optB88-vdW run on AsNbZr (I4/mmm) finished: heat of formation = -0.8 eV/atom